Simulation summary

Formula; Symmetry; Case; Functional; Remark; Result; expt.
In5GaPSbAs4; Cm, no. 8; -; WC; -; energy of mixing from In5GaPSb5 and In5GaPAs5 in the Cm structure 14.98 meV/atom; -
Sc3In4GaBAl3N12; P3, no. 143; -; DFT (PBEsol); -; electron effective mass 0.20 electron masses; -
Zn5S4Se; R3m, no. 160; -; PET-MAD-S 1.6 (machine-learned potential); without LO-TO splitting; highest zone-center phonon 332 cm⁻¹; -
MnP-type PdSi; Pnma; -; DFT (PBEsol); -; formation energy -0.63 eV per atom; formation enthalpy = -57.7 kJ/mol (298 K)
InAlN2; P3m1; -; MACE-MPA-0 (machine-learned potential); -; volume 13.2 Å³ per atom; -
SnGe; P21/m, no. 11; neutral missing germanium atom (VGe) (next to 4 Sn), 24-atom cell, Sn-rich; r2SCAN meta-GGA; doubtful: it includes the strain energy of another functional's geometry; formation energy 1.94 eV; -
RhNiAs; P4/nmm; (100) surface, 7.1 Å film; r2SCAN meta-GGA; -; calculated band gap 0.00 eV; -
Al3N2P; Imm2; -; MACE-MPA-0+D3(BJ) (machine-learned potential); -; formation energy -1.09 eV per atom; -
InGa2Sb3; P3m1, no. 156; silicon at the antimony position (SiSb) (next to 1 Ga and 3 In), 16.7% Si; DFT (PBEsol); -; "lattice constant a 4.357 Å; lattice constant c 10.65 Å; mean distance from the doped site to its 4 nearest neighbours 2.551 Å; change in volume per atom -4.582 %"; -
Zr2CN; P4/nmm; neutral C-on-N antisite, 32-atom cell; DFT-LDA; -; density of states within about 0.4 eV of the Fermi level 0.201 states/eV per atom; -
γ′-TaCo3; -; (111) surface plane, 10.4 Å film; DFT-LDA; doubtful: it includes the strain energy of another functional's geometry; surface energy 3.22 J/m²; -
In2NP; Pmc21; (110) surface, 13.3 Å film; WC; -; electron affinity 4.54 eV; -
Ge3Si3N8; R-3m, no. 166; neutral missing nitrogen atom (VN) (next to 3 Ge and 1 Si), 28-atom cell; DFT (PBE); doubtful; calculated widest gap near the Fermi level 0.968 eV; -
LaMnSi2; Cmcm, no. 63; -; RPBE; -; "density of states within about 0.2 eV of the Fermi level 0.388 states/eV per atom; spin polarisation near the Fermi level -14.86 %; largest spin moment on one atom 1.982 μB"; ordered moment = 2.07 μB (TbFeSi2 type, for Mn, neutron diffraction)
rutile titanium dioxide; P42/mnm, no. 136; tantalum at the titanium position (TaTi), under -1% of biaxial strain in the (001) plane, 12.5% Ta; HSE06 hybrid DFT; -; "calculated widest gap near the Fermi level 3.378 eV; calculated gap between filled and empty levels 0.000 eV"; undoped TiO2 (rutile, P42/mnm): band gap = 3.0 eV (direct)
PbSnS2; P21/m; -; DFT-LDA; doubtful: the cells may differ in a second way, such as a distortion that only some of them made, so their differences needn't come from the stated change; calculated smallest direct gap 0.714 eV; -
Ga2TeSe; R3m; sheet, 1 layer; PBE+D3(BJ); -; formation energy -0.34 eV per atom; -
Zn2SeTe; P-4m2, no. 115; bismuth at the tellurium position (BiTe), 1 in 8; PBE+D3; doubtful: it includes the strain energy of another functional's geometry; substitution energy 2.07 eV; -
platinum disulfide; P-3m1, no. 164; chlorine at the sulfur position (ClS), under -0.8% of biaxial strain in the (0001) plane, 1 in 18; r2SCAN meta-GGA; doubtful; "net spin moment of the cell 0.481 μB; largest spin moment on one atom 0.066 μB"; -
InAlO3; R3c, no. 161; (11-20) surface plane, 7.8 Å film; DFT (PBE); -; electron affinity 4.81 eV; -
MoSTe; P-3m1, no. 164; 2D form, 2 layers; optB88-vdW; -; ionization energy 6.09 eV; -
cubic K2SiF6; Fm-3m; neutral H interstitial, 36-atom cell; r2SCAN meta-GGA; -; "net spin moment of the cell 1 μB; largest spin moment on one atom 0.391 μB"; -
RuGe; Pm-3m, no. 221; (110) surface plane, 4.2 Å film; DFT (PBEsol); doubtful; work function 4.77 eV; -
C54-titanium disilicide; -; (100) surface plane, 3.6 Å film; DFT (PBE); -; work function 3.92 eV; TiSi2 (Fddd): work function = 3.95 eV
Ta6CN2; P312; neutral O interstitial, 27-atom cell; r2SCAN meta-GGA; -; largest shift of a host atom 0.062 Å; -
wolframite-type scandium tantalate; -; (001) surface plane, 7.7 Å film; PET-OMAD-S (machine-learned potential); -; surface energy 1.51 J/m²; -
α-quartz SiO2; P3221; (0001) surface, 9.1 Å film; DFT (PBE); -; ionization energy 8.34 eV; SiO2 (amorphous): ionisation energy = 9.4 eV
A-type yttrium oxide; P-3m1, no. 164; (11-20) surface plane, 3.6 Å film; HSE06@PBE; -; calculated band gap 4.25 eV; bulk Y2O3 (Ia-3): band gap = 5.6 eV (approximate)
TaNbC2; P-6m2, no. 187; -; DFT-LDA; -; "density of states within about 0.2 eV of the Fermi level 0.435 states/eV per atom; mean Fermi velocity 6.191 10⁵ m/s"; -
B1 indium nitride; -; (110) surface plane, 9.9 Å film; PBE+D3; -; work function 4.20 eV; -
niobium carbide; P63/mmc, no. 194; (10-10) surface plane, 10.7 Å film; DFT (PBEsol); -; density of states within about 0.2 eV of the Fermi level 0.493 states/eV per atom; -
Pt5Al3; Pbam, no. 55; germanium at the aluminum position (GeAl) (next to 4 Al and 8 Pt), 1 in 12; DFT (PBEsol); -; "lattice constant a 5.437 Å; lattice constant b 10.76 Å; lattice constant c 3.950 Å; mean distance from the doped site to its 12 nearest neighbours 2.749 Å; change in volume per atom 0.456 %"; -